* In4NAs2Sb [R3m], neutral H(i) defect, 32 atoms per supercell: r²SCAN+SOC DOS near EF (about ±0.4 eV) 0.119 states/eV per atom
* Sr2In2O5, (100) film, about 14 Å thick (on the ordered crystal's own axes), with Pb for the outermost Sr: HISS electron affinity 2.16 eV
* SrRu2Ge2 [I4/mmm], (101) surface, 4.0 Å slab: r²SCAN average nearest-neighbor distance 2.515 Å, slab thickness between the outermost nuclei 3.283 Å, smallest interatomic separation 2.374 Å
* Na3Ca2TaO6 [Fddd], Cl(O) defect (site 1 of 2), 1 of 12 replaced: HSE06 ΔE_sub 4.03 eV